First-principles data

Cs2NaGaBr6 [Fm-3m], lattice fixed to that of Cs2NaInBr6; DD-r2SCANH; calculated minimum direct energy gap: 4.157 eV
CoAl7 [Fm-3m], lattice fixed to that of CoPd7; DFT-r2SCAN; net magnetic moment μ: 0.03 μB/atom
NaYRuH6 [F-43m], -2.4% biaxial strain in the (111) plane; DFT-r2SCAN (remark: without LO-TO splitting); highest optical phonon frequency at Γ: 1908 cm-1
CdHg2Zn2Te5 [R3m]; PET-MAD-S 1.6 (machine-learned potential); B_0: 42 GPa